Computed values

Ruddlesden–Popper Ba3Hf2S7 [I4/mmm, #139] was studied in PET-OMat-S (machine-learned potential), where its softest optical mode frequency at q = 0 (negative if unstable) equals 30.62 cm-1.